Au<sub>4</sub>V<sub>2</sub>O<sub>7</sub> [P-3m1, No. 164]
functional: PET-MAD-S 1.6 (machine-learned potential)
lowest zone-center optical phonon frequency (negative if imaginary): -238.1 cm-1

TiNbC<sub>2</sub> [P4/mmm, No. 123]
functional: MACE-MPA-0 (machine-learned potential)
lowest zone-center optical phonon frequency (negative if imaginary): 212.1 cm-1

hexagonal close-packed Zr
functional: DFT (PBEsol)
lowest zone-center optical phonon frequency (negative if imaginary): 69.30 cm-1

WSiGe [P3212]
functional: DFT (PBEsol)
lowest zone-center optical phonon frequency (negative if imaginary): 128.8 cm-1

AlInGa2O6 [Cm]
functional: MACE-MPA-0 (machine-learned potential)
lowest zone-center optical phonon frequency (negative if imaginary): 77.69 cm-1

ZnSiN<sub>2</sub> [P-6m2, No. 187]
functional: DFT-LDA
lowest zone-center optical phonon frequency (negative if imaginary): -356.3 cm-1

ordered Sn<sub>0.125</sub>Si<sub>0.875</sub>C [P3m1, No. 156]
functional: DFT (PBEsol)
lowest zone-center optical phonon frequency (negative if imaginary): 76.49 cm-1

Ba2TiTaO6 [P4/mmm]
functional: SevenNet-0 (machine-learned potential)
lowest zone-center optical phonon frequency (negative if imaginary): 88.55 cm-1

NiZnSn2 [P-3m1], -3% biaxial strain in the (0001) plane, other dimensions held
functional: DFT (PBE)
lowest zone-center optical phonon frequency (negative if imaginary): 130.8 cm-1

S [P3121]
functional: SevenNet-l3i5 (machine-learned potential)
remark: doubtful: it relaxed to a cell whose proportions differ from the given one's by over 8%
lowest zone-center optical phonon frequency (negative if imaginary): 47.54 cm-1

ordered Al<sub>0.75</sub>In<sub>0.25</sub> [Pm-3m, No. 221]
functional: DFT (PBE)
lowest zone-center optical phonon frequency (negative if imaginary): 78.46 cm-1

PtAsF, sheet, uniaxially strained in-plane by +3%, normal to a shortest lattice vector
functional: DFT (r2SCAN)
lowest zone-center optical phonon frequency (negative if imaginary): 177.6 cm-1